DFT results

At the PBEsol level, the (010) surface plane of Sn2SiGe3 (space group Cm) (8.4 Å film, hydrogen-capped) shows a z_max − z_min of the non-H nuclei in the slab of 6.329 Å and a shortest distance between non-H atoms of 2.391 Å. According to PBEsol, the (100) surface of SnGe4Si (space group Imm2) (6.1 Å film, hydrogen-capped) has a z_max − z_min of the non-H nuclei in the slab of 4.151 Å and a shortest distance between non-H atoms of 2.390 Å.